{"formula": "Sr2MgUO6", "sg": "P21/c", "xc": "r2SCAN+rVV10", "shear modulus [GPa]": 59, "Young's modulus [GPa]": 152}
{"formula": "Li2CdGeS4", "sg": "Pmn21", "case": "start: r²SCAN", "observed": "band gap 3.1 eV", "xc": "G₀W₀@r2SCAN", "least direct gap by G0W0 from r2SCAN [eV]": 4.24, "excess of the least direct gap over the band gap by G0W0 from r2SCAN [eV]": 0.00}